{"compound": "the reaction Co(tmeda)Cl2(g) + 3/2 Si2H6(g) → CoSi2(s) + tmeda(g) + SiCl2(g) + 9/2 H2(g)", "system": "tmeda: tetramethylethylenediamine", "method": "RPBE//rev-vdW-DF2", "remark": "this method missed its lab check, putting depositions too far uphill", "electronic reaction energy ΔE_r [eV]": -1.02, "Δ_rG at 200 °C, p_i = 1 bar for every gas [eV]": -3.43, "Δ_rG at 300 °C, p_i = 1 bar for every gas [eV]": -3.86, "Δ_rG at 400 °C, p_i = 1 bar for every gas [eV]": -4.31}
{"compound": "reaction 11/2 AlH3(N(CH3)3)(g) + TaF5(g) → Al3Ta(s) + 5/2 AlHF2(g) + 11/2 N(CH3)3(g) + 7 H2(g)", "method": "rev-vdW-DF2", "remark": "this method missed its lab check, putting depositions too far uphill", "electronic reaction energy ΔE_r [eV]": -1.35, "Δ_rG at 200 °C, p_i = 1 bar for every gas [eV]": -6.77, "Δ_rG at 300 °C, p_i = 1 bar for every gas [eV]": -7.81, "Δ_rG at 400 °C, p_i = 1 bar for every gas [eV]": -8.86}
{"compound": "reaction 27 Mo(s) + MoH2(EtCp)2(g) → 14 Mo2C(s) + 10 H2(g)", "method": "r2SCAN+rVV10//rev-vdW-DF2", "remark": "this method missed its lab check, putting depositions too far uphill", "electronic reaction energy ΔE_r [eV]": -5.66, "Δ_rG at 200 °C, p_i = 1 bar for every gas [eV]": -13.03, "Δ_rG at 300 °C, p_i = 1 bar for every gas [eV]": -14.07, "Δ_rG at 400 °C, p_i = 1 bar for every gas [eV]": -15.15}
{"compound": "the reaction MoH2Cp2(g) + 10 O2(g) → Mo(s) + 10 CO2(g) + 6 H2(g)", "method": "r2SCAN+rVV10//rev-vdW-DF2", "remark": "this method missed its lab check, putting depositions too far uphill", "electronic reaction energy ΔE_r [eV]": -39.61, "Δ_rG at 200 °C, p_i = 1 bar for every gas [eV]": -42.85, "Δ_rG at 300 °C, p_i = 1 bar for every gas [eV]": -43.41, "Δ_rG at 400 °C, p_i = 1 bar for every gas [eV]": -43.98}
{"compound": "reaction RuOF4(g) + 1/2 CH3CH(CH3)OH(g) → Ru(s) + 3/2 CF2O(g) + 3/2 H2(g) + HF(g)", "method": "RPBE//rev-vdW-DF2", "remark": "this method missed its lab check, putting depositions too far uphill", "electronic reaction energy ΔE_r [eV]": -1.39, "Δ_rG at 200 °C, p_i = 1 bar for every gas [eV]": -3.25, "Δ_rG at 300 °C, p_i = 1 bar for every gas [eV]": -3.57, "Δ_rG at 400 °C, p_i = 1 bar for every gas [eV]": -3.89}
{"compound": "reaction ScCp2Cl(g) + 2 [AlI3]2(g) + 7 H2(g) → Al3Sc(s) + AlCl(g) + 2 CpH(g) + 12 HI(g)", "method": "optB88-vdW//rev-vdW-DF2", "remark": "this method missed its lab check, putting depositions too far uphill", "electronic reaction energy ΔE_r [eV]": 16.62, "Δ_rG at 200 °C, p_i = 1 bar for every gas [eV]": 12.50, "Δ_rG at 300 °C, p_i = 1 bar for every gas [eV]": 11.72, "Δ_rG at 400 °C, p_i = 1 bar for every gas [eV]": 10.97}
{"compound": "the reaction B2H6(g) → 2 B(s) + 3 H2(g)", "method": "r2SCAN+rVV10//rev-vdW-DF2", "remark": "not checked against measurements", "electronic reaction energy ΔE_r [eV]": 0.07, "Δ_rG at 200 °C, p_i = 1 bar for every gas [eV]": -1.22, "Δ_rG at 300 °C, p_i = 1 bar for every gas [eV]": -1.42, "Δ_rG at 400 °C, p_i = 1 bar for every gas [eV]": -1.63}
{"compound": "reaction Rh(MeCp)(chd)(g) + 24 HCOOH(g) → Rh(s) + 36 CO(g) + 39/2 H2(g) + 12 H2O(g)", "system": "chd: 1,3-cyclohexadiene", "method": "r2SCAN+rVV10//rev-vdW-DF2", "remark": "this method missed its lab check, putting depositions too far uphill", "electronic reaction energy ΔE_r [eV]": 41.78, "Δ_rG at 200 °C, p_i = 1 bar for every gas [eV]": 6.92, "Δ_rG at 300 °C, p_i = 1 bar for every gas [eV]": 0.90, "Δ_rG at 400 °C, p_i = 1 bar for every gas [eV]": -5.13}
{"compound": "reaction 2 Ru(dmbd)(CO)3(g) + 3 SiCl4(g) + 4 H2(g) → Ru2Si3(s) + 4 CH3CCH(g) + 6 CO(g) + 12 HCl(g)", "system": "dmbd: 2,3-dimethylbutadiene", "method": "r2SCAN+rVV10//rev-vdW-DF2", "remark": "this method missed its lab check, putting depositions too far uphill", "electronic reaction energy ΔE_r [eV]": 20.65, "Δ_rG at 200 °C, p_i = 1 bar for every gas [eV]": 9.97, "Δ_rG at 300 °C, p_i = 1 bar for every gas [eV]": 7.97, "Δ_rG at 400 °C, p_i = 1 bar for every gas [eV]": 5.98}
{"compound": "reaction 3 TiSi(s) + Si3H8(g) → 3 TiSi2(s) + 4 H2(g)", "method": "rev-vdW-DF2", "remark": "not checked against measurements", "electronic reaction energy ΔE_r [eV]": -1.13, "Δ_rG at 200 °C, p_i = 1 bar for every gas [eV]": -2.63, "Δ_rG at 300 °C, p_i = 1 bar for every gas [eV]": -2.91, "Δ_rG at 400 °C, p_i = 1 bar for every gas [eV]": -3.19}
{"compound": "reaction Ni(iPr-dad)2(g) + 2 SiH3N(CH3)2(g) → NiSi2(s) + iPr-dad(g) + CH3CHCH2(g) + 5/3 CH2CCH2(g) + 4 HCN(g) + 26/3 H2(g)", "system": "iPr-dad: 1,4-diisopropyl-1,4-diazabutadiene", "method": "optB88-vdW//rev-vdW-DF2", "remark": "this method missed its lab check, putting depositions too far uphill", "electronic reaction energy ΔE_r [eV]": 11.44, "Δ_rG at 200 °C, p_i = 1 bar for every gas [eV]": 0.41, "Δ_rG at 300 °C, p_i = 1 bar for every gas [eV]": -1.49, "Δ_rG at 400 °C, p_i = 1 bar for every gas [eV]": -3.40}
{"compound": "reaction Al3Ti(s) + Ti(CH3)Cl3(g) → TiAl2(s) + TiC(s) + 1/2 [AlCl3]2(g) + 3/2 H2(g)", "method": "r2SCAN+rVV10//rev-vdW-DF2", "remark": "this method missed its lab check, putting depositions too far uphill", "electronic reaction energy ΔE_r [eV]": -1.25, "Δ_rG at 200 °C, p_i = 1 bar for every gas [eV]": -1.80, "Δ_rG at 300 °C, p_i = 1 bar for every gas [eV]": -1.87, "Δ_rG at 400 °C, p_i = 1 bar for every gas [eV]": -1.94}